Crystal, Case, Functional, Remark, Result
inward diffusion of N at the Mo(111) surface, "the most weakly bound atom of an adsorbed layer of 5.8 N atoms/nm² (3 per cell), with the others left on the surface, from its most stable site up to 2.15 Å deep to that 2.15 to 4.3 Å deep", BEEF-vdW on rescaled rev-vdW-DF2 geometries, not checked against measurements, overall activation energy (no ZPE) 1.49 eV
β-Si3N4(0001) surface with 6.0 NH2/nm² and 6.0 NH/nm², "reaction N-H* + AlMeCl2 → N-AlCl2* + CH4 (first ligand exchange), 1.50 nm² supercell", rev-vdW-DF2//r2SCAN+rVV10, r2SCAN+rVV10 missed its lab check on barriers, activation energy from the adsorbed state 1.53 eV; ETS relative to the separated reactants -0.38 eV; back-reaction barrier from the surface-bound products 1.02 eV
amorphous gallium-zinc oxide (1:2 Ga:Zn), "Zn atom (bonded to 3 O; 2.56 Å from the defect) at interstitial H (charge -1; as a hydroxyl; nearest metals Ga at 2.4 Å, Zn at 2.4 Å, Zn at 2.5 Å, Zn at 2.6 Å and Zn at 2.7 Å)", r²SCAN, "such values missed their lab check; a learned potential made the glass; metals trap two of the electrons, and in HSE06 such forms are almost never as stable as charge +1", C_Q(⁶⁷Zn) -12.6 MHz; quadrupole asymmetry parameter η 0.44
O_i near the a-HfO2/a-InGaZnO4 interface, "depth 0.8 Å in a-HfO2 from interface 2, q = 0: 1 Hf, 1 In and 1 O neighbours, q = -2: 3 Hf and 1 In neighbours", HSE, one site in one model, "net spin magnetic moment in charge state -2 0.00 Bohr magnetons; nearest-neighbour distance of the O atom (O–In), q = -2 2.106 Å; Q(O) from IAO analysis, charge state -2 -0.78 e"